DFT results

HISS predicts that an O dangling bond (backed by one Si) near the interface of SiO2 on Si(111) (4.2 Å into the amorphous SiO2 from interface 1) (remark: one site in one model; shallow levels aren't counted; the defect moves or rebonds away from this site; a metastable neutral radical may be missing) has a q for all E_F within the Si band gap of 1 e.